We ran r2SCAN+rVV10 on K<sub>7</sub>In<sub>7</sub>Al<sub>2</sub>S<sub>16</sub> (P1) and found that its mass per unit volume is 3.19 g/cc, its ΔE vs. competing phases is 18 meV atom⁻¹ and its cohesive energy is 3.73 eV atom⁻¹.

When Sc<sub>2</sub>NbSi<sub>2</sub> (P4/mbm) is calculated with DFT-r2SCAN, the volume per atom is 18.1 A^3/atom.

We ran r2SCAN+rVV10 on Mo<sub>2</sub>Te<sub>3</sub> (C2/m) and found that its formation energy per atom is -0.22 eV atom⁻¹.

When CoPdPt<sub>2</sub> (R-3m) (species: O2) is calculated with DFT-r2SCAN, the energy release (−ΔE) on reactive uptake of O<sub>2</sub> is 4.22 eV per molecule and the O<sub>2</sub> mass uptake (step 1) is 2.4 %.

When Ac<sub>2</sub>C<sub>3</sub> (I-43d) is calculated with DFT-r2SCAN, the mass per unit volume is 8.39 g/cc, the ΔE vs. competing phases is 93 meV atom⁻¹, the cohesive energy is 6.12 eV atom⁻¹ and the density of states at the Fermi level is 0.43 per eV per atom.

We ran DFT-HSE06 on Ca<sub>2</sub>SiS<sub>4</sub> (Fd-3m) and found that its computed smallest direct band-gap energy E<sub>g</sub>,dir is 1.74 eV.

We ran DFT-r2SCAN on TlB3O5 (P212121) and found that its elastic shear modulus is 17 GPa and its elastic modulus is 41 GPa.

We ran HSE06+D3 on BiInF<sub>8</sub> (P-1) and found that its formation energy per atom is -2.12 eV atom⁻¹.

We ran DFT-r2SCAN on the (001) surface of RbV<sub>4</sub>O<sub>10</sub> (Immm) and found that its work function is 3.88 eV.

When the (001) surface of Ni<sub>3</sub>CoTe<sub>8</sub> (Pmma) (spin polarization neglected) is calculated with DFT-r2SCAN, the specific surface energy is 0.38 J/m^2.

We ran DFT-PBEsol on the (111) surface of W3CoGa2C (Fd-3m) (no spin) and found that its specific surface energy is 2.28 J/m^2.

We ran DFT-r2SCAN on NiCrO<sub>4</sub> (Cmcm) and found that its formation energy per atom is -1.65 eV atom⁻¹.

When an arsenic-for-selenium substitution in antifluorite Rb<sub>2</sub>Se (Fm-3m) is calculated with r2SCAN, against HSE06's band edges, the donor ionization energy is 2.15 eV, the acceptor CTL w.r.t. VBM is 2.06 eV and the deepest defect energy level (above the VBM or below the CBM, whichever is closer) is 0.61 eV.

We ran optB86b-vdW on Zn<sub>2</sub>P<sub>2</sub>S<sub>6</sub> (R-3) and found that its sliding barrier ΔE<sub>slide</sub> is 1.28 meV Å⁻².

When R-Nb<sub>2</sub>O<sub>5</sub> is calculated with DFT-r2SCAN, the Wulff-shape surface energy Σγ_hkl A<sub>hkl</sub>/ΣA_hkl is 0.68 J/m^2, the Wulff area fraction of the main facet family is 35 %, the equilibrium morphology flatness is 1.29, the degree of elongation of the equilibrium particle shape is 1.29, the sphericity of the Wulff shape is 0.87 and the E<sub>form</sub> (5 nm NP) is -2.798 eV atom⁻¹.

When CsK7Si8 (Pa-3) is calculated with DFT-r2SCAN, the electronic contribution to the dielectric constant from r2SCAN is 5.22.